Simulation summary

The (112) surface plane of Nd2ThSi4 (space group Immm) was studied in r2SCAN meta-GGA, where its surface energy per unit area equals 1.01 J/m2.
Co13Pt3 (space group Amm2) was studied in r2SCAN meta-GGA, where its calculated VBM–CBM gap equals 0.00 eV.
Within r2SCAN meta-GGA, the (221) surface plane of Y3AlO6 (space group Cmc2_1) (remark: may be polar) is found to have a surface energy per unit area of 1.33 J/m2.
Within HSE06 hybrid DFT, HfVO4 (space group C2/m) is found to have a calculated VBM–CBM gap of 3.19 eV.
Within r2SCAN meta-GGA, InN (space group F-43m) is found to have a magnetic moment per atom of 0.00 Bohr magnetons per atom.
Within HSE06 hybrid DFT, CaAl2O4 (space group P2_1/m) is found to have a calculated VBM–CBM gap of 6.95 eV.
Within r2SCAN meta-GGA, the (010) surface of BiGaO3 (space group Pcca) is found to have a surface energy per unit area of 0.59 J/m2.
Li2AgSb (space group F-43m) was studied in r2SCAN meta-GGA, where its E_form equals -0.51 eV atom⁻¹.
Within r2SCANh, LiSiBO4 (space group I-4) is found to have a calculated Eg^dir of 8.89 eV, a theoretical density of 2.79 g/cc and a ΔE vs. competing phases of -7 meV atom⁻¹.
Co4H (space group P-3m1) was studied in r2SCAN meta-GGA, where its maximum on-site magnetic moment equals 1.95 μ_B, its saturation magnetisation μ_0M_s equals 1.79 T, its absolute spin polarisation at the Fermi level equals 65 % and its E(lowest non-FM order) − E(FM) equals 115.3 meV per magnetic atom.
K4CdAs2 (space group R-3m) was studied in r2SCAN+rVV10, where its magnetic moment per atom equals 0.00 Bohr magnetons per atom.
Mg4TeSe2S (space group I-42m) was studied in r2SCAN meta-GGA, where its theoretical density equals 3.19 g/cc, its ΔE vs. competing phases equals 27 meV atom⁻¹ and its E_coh equals 3.53 eV atom⁻¹.